Simulation summary

wurtzite AlN in P63mc, Ge on Al's site next to a vacancy of N, net spin 1 μB at charge -1 and 0 μB at charge -2, in a metastable form at charge -2 by DFT-r2SCAN (remark: one charge is never the lowest (negative U); a lower electronic state was found; such values missed their lab check) => photoluminescence linewidth at 0 K for recombination of a valence-band hole with the defect in charge state -2 0.48 eV
baddeleyite-type hafnium(IV) oxide, (Ti_Hf + H_i) complex, net magnetization 0 μB (q = +1), 1 μB (q = 0), metastable geometry for q = +1 by DFT-r2SCAN (remark: such values missed their lab check) => luminescence band width at 0 K for capture of an electron by the defect with charge +1 0.53 eV
4H-carborundum, (C_i + O_i) complex, M_tot = 0 μ_B at q = +2, M_tot = 1 μ_B at q = +1 by HISS (remark: such values missed their lab check) => luminescence band width at 0 K for capture of an electron by the defect with charge +2 0.47 eV, photoluminescence linewidth at 0 K for recombination of a valence-band hole with the defect in charge state +1 0.48 eV
beta-gallium sesquioxide, (Zr_Ga + Vac_Ga) complex, occupying the Ga(4 O, mean 1.84 Å) and Ga(6 O, mean 2.00 Å) sites, net magnetization 1 μB in charge state -1 and 0 μB in charge state -2, metastable configuration in charge states -1 and -2 by DD-r²SCAN (remark: one charge is never the lowest (negative U); such values missed their lab check) => luminescence band width at 0 K for capture of an electron by the defect with charge -1 0.59 eV
diamond cubic Si in Fd-3m, In on Si's site next to In on Si's site, net spin 0 μB at charge 0 and 1 μB at charge -1 by HISS (remark: such values missed their lab check) => luminescence band width at 0 K for capture of an electron by the defect with charge 0 0.15 eV, photoluminescence linewidth at 0 K for recombination of a valence-band hole with the defect in charge state -1 0.14 eV
β-trisilicon tetranitride, (Al_Si + Si_N) complex, 3-coordinate N site, mean N–Si bond length 1.73 Å, spin-only moments 1 μB (charge +3) and 0 μB (charge +2), charge +3 in a higher-lying local minimum by DD-r²SCAN (remark: it has rearranged away from the named sites; one charge is never the lowest (negative U); such values missed their lab check) => luminescence band width at 0 K for capture of an electron by the defect with charge +3 0.64 eV
carbon in No. 227, (Mg_C + H_i) complex, M_tot = 1 μ_B at q = 0, M_tot = 0 μ_B at q = -1 by HISS (remark: such values missed their lab check) => luminescence band width at 0 K for capture of an electron by the defect with charge 0 0.32 eV, photoluminescence linewidth at 0 K for recombination of a valence-band hole with the defect in charge state -1 0.31 eV
low quartz (silicon(IV) oxide), (N_O + Li_i) complex, net magnetization 1 μB (q = -1), 0 μB (q = -2), metastable geometry for q = -2 by DD-r²SCAN (remark: one charge is never the lowest (negative U); the pair isn't bound at some charges; such values missed their lab check) => photoluminescence linewidth at 0 K for recombination of a valence-band hole with the defect in charge state -2 0.76 eV
gallium mononitride, (P_N + Sc_Ga) complex, M_tot = 1 μ_B at q = +1, M_tot = 0 μ_B at q = 0 by HISS (remark: the pair isn't bound at some charges; such values missed their lab check) => luminescence band width at 0 K for capture of an electron by the defect with charge +1 0.44 eV
sapphire (aluminum(III) oxide), Ag_Al, M_tot = 0 μ_B at q = +2, M_tot = 1 μ_B at q = +1 by HISS (remark: such values missed their lab check) => luminescence band width at 0 K for capture of an electron by the defect with charge +2 0.76 eV
indium gallium zinc oxide in No. 10, (Al_Zn + Vac_Ga) complex, cation-ordered structure, total magnetic moment 1 μB for q = -1 and 0 μB for q = -2 by DFT-r2SCAN (remark: one charge is never the lowest (negative U); the same atoms are lower as another defect; such values missed their lab check) => luminescence band width at 0 K for capture of an electron by the defect with charge -1 0.38 eV
hexagonal lanthanum sesquioxide in No. 164, N_O, M_tot = 0 μ_B at q = +5, M_tot = 1 μ_B at q = +4 by HISS (remark: an unsure charge correction; such values missed their lab check) => luminescence band width at 0 K for capture of an electron by the defect with charge +5 0.55 eV